MgNiMn3O8 in P63mc was studied in r²SCAN+U, where its total magnetic moment per atom equals 0.00 μ_B/atom.